DFT results

Compound; Symmetry; System; Method; Remark; Result
Al/Sc-terminated Al3Sc(111) with adsorbed OH; -; -; rev-vdW-DF2; -; "total net Bader charge summed over the adsorbate atoms -0.94 e; adsorption-induced work function change at a coverage of one adsorbate per 1.16 nm² -0.39 eV; harmonic ν_max of the adsorbate 3597 cm^-1"
wurtzite GaN co-doped with Zn (8.33% of cation sites) and Sn (8.33% of cation sites); -; stress-free, one quasi-random Ga40Zn4Sn4N48 cell; DFT-LDA; not checked against measurements; "static dielectric constant perpendicular to c at fixed strain 10.45; static dielectric constant parallel to c at constant strain, ε_∥^S 11.82"
SiBr2CH3(ads) → SiBrCH3(ads) + Br(ads) on the W(110) surface; -; -; RPBE//rev-vdW-DF2; "further bonds break past the saddle; the top lies below the separated reactants or products"; transition-state energy relative to the adsorbed reactant 1.93 eV
slab model of the orthorhombic Pca21 ZrO2 (010) surface (free-standing, 6 cation layers); -; polar axis c, in-plane lattice relaxed, with areas as cut, bare; r2SCAN+rVV10; "the same calculation in HSE06 missed its lab check; the k-mesh can miss a band edge"; average bulk-referenced IP of the two surfaces 7.76 eV
Al3Ir; P63/mmc; interstitial Ir; PBEsol + transition-state theory with r2SCAN vibrations; "the same calculation in r2SCAN missed its lab check on diffusion in compounds; a lower path may exist; may depend on the cell's size; may not be converged with the cell's size; the crystal distorts easily, so it may depend on the cell"; log10 of the defect diffusivity in the basal plane in cm²/s at 300 °C -10.4
Al(CH3)3I on the (111) surface of copper; -; -; rev-vdW-DF2; an adsorbate has partly split; "total net Bader charge summed over the adsorbate atoms -0.35 e; adsorption-induced work function change at a coverage of one adsorbate per 0.9 nm² -0.05 eV; harmonic ν_max of the adsorbate 3011 cm^-1"
amorphous InGaZnO4 of low density (4.75 g/cm³); -; "Ga atom (neighbours O at 1.82, 1.86, 1.87 and 1.89 Å; nearest metal In at 2.96 Å; 2.83 Å from the defect) at interstitial H (charge +1; as a hydroxyl; nearest metals In at 2.6 Å, In at 2.6 Å, Ga at 2.8 Å, Zn at 3.4 Å and In at 3.5 Å)"; LAK ΔSCF on r2SCAN geometries; "not checked against measurements; a learned potential made the glass; without the cell's charged background, about 0.2 eV higher per unit of positive charge"; ΔBE(Ga 2p) relative to the Ga mean in the defect-free film 0.20 eV
clean ruthenium (0001) surface; -; "tetrakis(dimethylamido)hafnium adsorbed on a full inhibitor layer of aniline (bound by aniline → C6H6N* + ½ H2; 1.9 per nm²), 1.57 nm² cell"; r2SCAN+rVV10; not checked against measurements; energy change on adsorption of the intact molecule (negative if bound) -1.15 eV
wurtzite GaN; P63mc; vacancy of N next to interstitial H, charge 0, Cs symmetry, local vibrational mode: the 2nd highest of 3, a bend or wag of H across its bonds to Ga and Ga; DFT (r2SCAN); -; "kinetic energy distribution (KED) fraction for the H atom in the defect 0.79; modal KE fraction (nearby N, higher value of 2) 0.07; modal KE fraction (nearby N, lower value of 2) 0.07; polar angle θ of the displacement relative to c (defect H) 81 degrees"
otherwise H-covered Si(110); -; "band of the bend of SiH bonded to two Cl and Ge (the higher in wavenumber of 2 such; one mode per cell) at the reacting site after the step SiH2Cl2(g) → SiHCl2* + H* (at two bonded surface atoms (bare Ge and bare Ge)), 1.3 nm² cell"; rev-vdW-DF2; "not checked against measurements; the product may have lower forms"; I_IR per cell (E ⊥ surface) 0.2 km/mol
Si0.5Ge0.5(100)-(2×1), with one H on each dimer atom, after replacing 4.9 H per nm² by Br; -; reaction H(surface) + HBr(g) → Br(surface) + H2(g), 1.23 nm² cell; RPBE//r2SCAN+rVV10; "r2SCAN+rVV10 missed its lab check on metals; one random arrangement of the alloy"; "mean ΔE_rxn from zero up to this coverage -0.62 eV; mean reaction energy between 3.3 nm⁻² and this coverage -0.47 eV"
α-quartz silica; No. 154; substitutional Os impurity at the Si site, net spin 0 μB at charge 0 and 1 μB at charge -1, in a metastable form at charge -1; HISS + one-dimensional multiphonon theory with HSE06 coupling; "the spin is unsure; a lower electronic state was found; the carrier changes its orbital on the way; a real capture probably passes through an excited state; from an extrapolated curve; depends on where the coupling is taken; such values missed their lab check badly, and real capture can be far faster"; electron capture cross-section σ_n at 300 K via direct multiphonon emission, defect charge q = 0 before capture 2.5e-18 cm²